Calculated properties

MgZnS2 (Pmc21) / DFT-HSE06 / calculated direct gap Eg,dir 3.866 eV / harmonic mean of the directional hole effective masses 0.589 mₑ
CLu2N2O2 (P6_3/mmc), in the unit cell of In2CN2O2 / DD-r²SCANH / calculated direct gap Eg,dir 6.207 eV